Simulation summary

[DFT (r2SCAN)] Rh4ZnAl5 (P4/mmm): ⟨V_Bader⟩(Rh) = 22.1 Å^3, ⟨V_Bader⟩(Zn) = 17.3 Å^3, ⟨V_Bader⟩(Al) = 5.9 Å^3
[r2SCAN+rVV10] monoclinic TaS3 (C2/m): ⟨V_Bader⟩(Ta) = 11.6 Å^3, ⟨V_Bader⟩(S) = 22.2 Å^3
[DFT (r2SCAN)] monoclinic Ba4YIr3O12 (C2/m): ⟨V_Bader⟩(Ba) = 23.0 Å^3, ⟨V_Bader⟩(Y) = 11.6 Å^3, ⟨V_Bader⟩(Ir) = 11.4 Å^3, ⟨V_Bader⟩(O) = 12.9 Å^3
[DFT (r2SCAN)] Mo6Fe3RhN2 (P21): ⟨V_Bader⟩(Mo) = 13.7 Å^3, ⟨V_Bader⟩(Fe) = 12.1 Å^3, ⟨V_Bader⟩(Rh) = 16.7 Å^3, ⟨V_Bader⟩(N) = 8.5 Å^3